DFT results

The vacancy-tellurium pair (V<sub>As</sub>–Te<sub>As</sub>) in zinc blende GaAs (net magnetization 1 μB (q = +1), 0 μB (q = 0)) was studied in HSE06 (remark: one charge is never the lowest (negative U); one vibration describes it poorly; such values missed their lab check), where its effective phonon frequency ħΩ for charge state +1 in the +1/0 configuration coordinate diagram equals 8 meV, its Huang–Rhys factor on the q = 0 potential energy surface, starting from the q = +1 structure equals 40, its effective phonon frequency ħΩ for charge state 0 in the +1/0 configuration coordinate diagram equals 12 meV and its 0 K emission peak width (FWHM) for capture of a CBM electron by the +1 charge state equals 0.07 eV. tetragonal (P42/nmc) HfO2 with Mg on 6.25% of the cation sites and compensating vacancies on 3.12% of the O sites (clamped to the polar phase's (111) plane at -2% biaxial strain, in its own lowest orientation, one quasi-random Hf30Mg2O62 cell) was studied in r2SCAN+rVV10 (remark: not checked against measurements; the tetragonal cell is distorted, and is tetragonal only on average), where its shortest lattice parameter of the pseudocubic cell equals 5.062 Å, its median of the three pseudocubic lattice parameters equals 5.074 Å and its longest pseudocubic lattice parameter equals 5.216 Å. the reaction CoCp2* + H* → Co(Cp)* + CpH* on Co(0001) was studied in harmonic transition-state theory on optB88-vdW//rev-vdW-DF2 (remark: the same calculation in rev-vdW-DF2 missed its lab check on barriers; the path may rise further; a lower path, on which other bonds change too, may exist; an H atom lies under the surface at this top, so a lower path may exist; only an estimate, as no saddle converged), where its log10(k<sub>f</sub>/s⁻¹) at 200 °C, per site at unit coverages equals -3.3, its log10(k<sub>f</sub>/s⁻¹) at 300 °C, per site at unit coverages equals -0.6, its log10(k<sub>f</sub>/s⁻¹) at 400 °C, per site at unit coverages equals 1.3 and its log10 of the reverse rate constant in s⁻¹ at 300 °C, per site at unit coverages equals -8.0. An O atom (of a hydroxyl; neighbours Ga at 1.94 Å (which has 5 O), Ga at 2.03 Å (6 O), Zn at 2.10 Å (4 O); H at 0.973 Å; 0.97 Å from the defect) at interstitial H (charge +1; as a hydroxyl; nearest metals Ga at 2.5 Å, Zn at 2.6 Å, Zn at 2.7 Å, Ga at 2.8 Å and Zn at 3.0 Å) in amorphous Ga-Zn oxide (Ga:Zn = 1:2) was studied in r2SCAN with half a core hole (remark: such values missed their lab check; a learned potential made the glass; includes a lasting rearrangement of the glass), where its O K-edge onset energy relative to that of the same atom in the defect-free cell equals 1.98 eV and its shift in the center of gravity of the O K-edge absorption relative to the same atom without the defect equals 1.05 eV.